DFT results

HSE06 predicts that the (0 1 0) surface plane of BaCu2Sb2Se6 (No. 2) (film 20.4 angstroms in thickness) has a mean NN distance of 2.512 angstrom, a film thickness measured between the outermost atomic centers of 18.79 angstrom and a separation of the closest pair of atoms of 2.383 angstrom.
r2SCAN gives the (0 1 0) surface plane of Co4Ga3Hf2 (No. 12) (film 8.6 angstroms in thickness) a mean NN distance of 2.473 angstrom, a film thickness measured between the outermost atomic centers of 6.905 angstrom and a separation of the closest pair of atoms of 2.417 angstrom.
r2SCAN predicts that the (1 1 0) surface plane of Ag3CoZn4 (No. 123) (film 10.1 angstroms in thickness) has a mean NN distance of 2.618 angstrom, a film thickness measured between the outermost atomic centers of 8.195 angstrom and a separation of the closest pair of atoms of 2.384 angstrom.
PBEsol gives a (100)-oriented film of FePt8 (~8 Å thick ({110} of the parent cubic lattice), outermost Pt replaced by Ag) a mean NN distance of 2.681 angstrom, a geometric thickness (center to center of the outermost atoms) of 7.068 angstrom and a substituent–host NN distance in the slab of 2.768 angstrom.
r2SCAN predicts that the (1 0 0) surface plane of AlBaPdSi2 (No. 119) (film 4.3 angstroms in thickness) has a mean NN distance of 2.621 angstrom, a film thickness measured between the outermost atomic centers of 2.963 angstrom and a separation of the closest pair of atoms of 2.390 angstrom.
r2SCAN gives the (11-20) surface of Zr3TaC2N2 (R-3m) (8.0 Å film) a mean NN distance of 2.174 angstrom, a film thickness measured between the outermost atomic centers of 6.397 angstrom and a separation of the closest pair of atoms of 2.061 angstrom.
r2SCAN gives the (1 0 1) surface plane of Mo2Ta3W (No. 123) (film 12.1 angstroms in thickness) a mean NN distance of 2.712 angstrom, a film thickness measured between the outermost atomic centers of 10.82 angstrom and a separation of the closest pair of atoms of 2.642 angstrom.
r2SCAN gives the (1 0 0) surface plane of AlPt5Zn2 (No. 55) (film 13.5 angstroms in thickness) a mean NN distance of 2.563 angstrom, a film thickness measured between the outermost atomic centers of 12.48 angstrom and a separation of the closest pair of atoms of 2.455 angstrom.
PBEsol predicts that the (0 1 0) surface plane of Cl6ErNa3 (No. 14) (film 7.3 angstroms in thickness) has a mean NN distance of 2.622 angstrom, a film thickness measured between the outermost atomic centers of 6.852 angstrom and a separation of the closest pair of atoms of 2.543 angstrom.
HSE06 gives the (11-20) surface plane of CFFrO3Pb (No. 187) (film 13.5 angstroms in thickness) a mean NN distance of 1.880 angstrom, a film thickness measured between the outermost atomic centers of 13.46 angstrom and a separation of the closest pair of atoms of 1.251 angstrom.
HSE06+D3 gives a sheet of RhPoBr (C2/m) (3 layers) a mean NN distance of 2.632 angstrom, a geometric thickness (center to center of the outermost atoms) of 14.96 angstrom and a mean interlayer spacing ⟨d⟩ of 6.027 angstrom.
r2SCAN+D3(BJ) gives an ultrathin sheet of S4SnZr (No. 12) (1L nanosheet) a mean NN distance of 2.541 angstrom, a geometric thickness (center to center of the outermost atoms) of 3.093 angstrom, a lattice parameter a of 3.666 angstrom and a lattice constant b of 12.76 angstrom.
r2SCAN predicts that the (0 1 0) surface plane of Hf2N6ScZr3 (No. 12) (film 14.4 angstroms in thickness) has a mean NN distance of 2.209 angstrom, a film thickness measured between the outermost atomic centers of 12.68 angstrom and a separation of the closest pair of atoms of 2.129 angstrom.
r2SCAN gives the (0 1 0) surface plane of SeTi3 (No. 63) (film 4.7 angstroms in thickness) a mean NN distance of 2.622 angstrom, a film thickness measured between the outermost atomic centers of 2.932 angstrom and a separation of the closest pair of atoms of 2.618 angstrom.
PBEsol gives the (0 1 0) surface plane of Ba3Bi4Sc2 (No. 12) (film 4.9 angstroms in thickness) a mean NN distance of 2.997 angstrom, a film thickness measured between the outermost atomic centers of 3.638 angstrom and a separation of the closest pair of atoms of 2.761 angstrom.
r2SCAN predicts that the (110) surface of Nb2CrRu (P4/mmm) (4.4 Å film) has a mean NN distance of 2.595 angstrom, a film thickness measured between the outermost atomic centers of 2.335 angstrom and a separation of the closest pair of atoms of 2.595 angstrom.
r2SCAN predicts that the (1 1 0) surface plane of Ir5W4Zn (No. 123) (film 7.8 angstroms in thickness) has a mean NN distance of 2.637 angstrom, a film thickness measured between the outermost atomic centers of 6.475 angstrom and a separation of the closest pair of atoms of 2.584 angstrom.
HSE06 predicts that the (0001) surface plane of BiO3Y (No. 148) (film 4.9 angstroms in thickness) has a mean NN distance of 2.056 angstrom, a film thickness measured between the outermost atomic centers of 4.058 angstrom and a separation of the closest pair of atoms of 2.042 angstrom.
HSE06 gives the (110) surface of CsIO3 (Pmn21) (15.0 Å film) a mean NN distance of 2.070 angstrom, a film thickness measured between the outermost atomic centers of 15.04 angstrom and a separation of the closest pair of atoms of 1.785 angstrom.
PBEsol predicts that a (100) film of TaSiP (about 8 Å thick (on the ordered crystal's own axes), with W for the outermost Ta) has a mean NN distance of 2.477 angstrom, a geometric thickness (center to center of the outermost atoms) of 7.000 angstrom and a substituent–host NN distance in the slab of 2.432 angstrom.
PBEsol predicts that a (10-10)-oriented film of Ni2RhSc3Sn3 (around 13 Å in thickness, indices relative to the ordered structure's axes, outermost Sc exchanged for Y) has a mean NN distance of 2.640 angstrom, a geometric thickness (center to center of the outermost atoms) of 11.33 angstrom and a substituent–host NN distance in the slab of 2.768 angstrom.
r2SCAN predicts that the (10-10) surface of Ca2Pd6Ge3 (P-62m) (6.3 Å film) has a mean NN distance of 2.529 angstrom, a film thickness measured between the outermost atomic centers of 4.823 angstrom and a separation of the closest pair of atoms of 2.403 angstrom.
r2SCAN gives the (11-20) surface of TaMoN2 (P-3m1) (5.7 Å film) a mean NN distance of 2.070 angstrom, a film thickness measured between the outermost atomic centers of 4.075 angstrom and a separation of the closest pair of atoms of 2.027 angstrom.
HSE06 predicts that the (0 1 0) surface plane of AlGa3N6Sc2 (No. 65) (film 12.8 angstroms in thickness) has a mean NN distance of 2.062 angstrom, a film thickness measured between the outermost atomic centers of 10.65 angstrom and a separation of the closest pair of atoms of 1.991 angstrom.
r2SCAN gives the (100) surface of Hf8Si (I4/mmm) (9.3 Å film) a mean NN distance of 2.934 angstrom, a film thickness measured between the outermost atomic centers of 7.581 angstrom and a separation of the closest pair of atoms of 2.751 angstrom.
r2SCAN predicts that the (1 0 0) surface plane of InLi2SbSe4 (No. 119) (film 5.6 angstroms in thickness) has a mean NN distance of 2.629 angstrom, a film thickness measured between the outermost atomic centers of 3.684 angstrom and a separation of the closest pair of atoms of 2.562 angstrom.
r2SCAN gives the (1 0 0) surface plane of Ba8Ca (No. 139) (film 12.8 angstroms in thickness) (remark: doubtful: the cells may differ in a second way, such as a distortion that only some of them made, so their differences needn't come from the stated change) a mean NN distance of 4.251 angstrom, a film thickness measured between the outermost atomic centers of 11.10 angstrom and a separation of the closest pair of atoms of 4.185 angstrom.
PBEsol gives the (0 0 1) surface plane of AuCaScTe3 (No. 11) (film 9.6 angstroms in thickness) a mean NN distance of 2.839 angstrom, a film thickness measured between the outermost atomic centers of 7.225 angstrom and a separation of the closest pair of atoms of 2.724 angstrom.
HSE06 gives the (1 0 0) surface plane of Na2O4RbSb (No. 121) (film 11.9 angstroms in thickness) a mean NN distance of 2.096 angstrom, a film thickness measured between the outermost atomic centers of 10.84 angstrom and a separation of the closest pair of atoms of 1.858 angstrom.
HSE06 gives the (100) surface of MgZn2WN4 (I-42m) (11.7 Å film) a mean NN distance of 1.898 angstrom, a film thickness measured between the outermost atomic centers of 11.59 angstrom and a separation of the closest pair of atoms of 1.798 angstrom.
r2SCAN predicts that the (1 0 0) surface plane of As2STi5 (No. 55) (film 10.2 angstroms in thickness) has a mean NN distance of 2.417 angstrom, a film thickness measured between the outermost atomic centers of 9.442 angstrom and a separation of the closest pair of atoms of 2.248 angstrom.
PBEsol predicts that the (1 1 0) surface plane of Co2Ga3Mn (No. 123) (film 5.9 angstroms in thickness) has a mean NN distance of 2.440 angstrom, a film thickness measured between the outermost atomic centers of 4.355 angstrom and a separation of the closest pair of atoms of 2.385 angstrom.